Calculated properties

PET-OMAD-S+D3(BJ) (machine-learned potential) predicts that WSeS (C2/m) (ordered C2/m structure with 55% unlike-atom pairs) has an E − E(C2/m order, 65% unlike pairs) of 2.152 meV per atom. PET-OMAD-S+D3(BJ) (machine-learned potential) gives WSeTe (P-6m2) an E − E(C2/m order, 65% unlike pairs) of 11.53 meV per atom.